DFT results

CH3NC(CH3)(O)NCH3 adsorbed on Ru(10-11) / r2SCAN+rVV10//rev-vdW-DF2 (remark: the same calculation in rev-vdW-DF2 missed its lab check) / formation energy relative to CH4(g), NH3(g), H2O(g) and H2(g): 2.79 eV
SiF3 adsorbed on Mo(110) with an Si precoverage of 14.3 nm⁻², periodic surface cell of 1.12 square nanometres / rev-vdW-DF2 (remark: this method missed its lab check on clean surfaces) / energy of formation from HF(g), SiH4(g) and H2(g): -4.32 eV / change in adsorbate binding energy from the clean surface (positive = weakened, negative = strengthened): 0.73 eV